First-principles data

formula	case	functional	remark	Al 2p3/2 binding energy (referenced to the vacuum level of the adsorbate-free surface, calibrated to one measured line) [eV]
bare α-Al2O3(0001)	surface Al atom (bonded to 3 O, and to O of the adsorbate; 0.3 Å above the adsorbate-free surface's top heavy atom) beside intact adsorbed SiMe3(OMe), coverage 0.73 per nm²	r²SCAN ΔSCF on r²SCAN+rVV10 geometries	its lab check passed, but had no case like this; its calibration, in a metal, may not carry over; at best metastable, as a reacted form is lower	78.44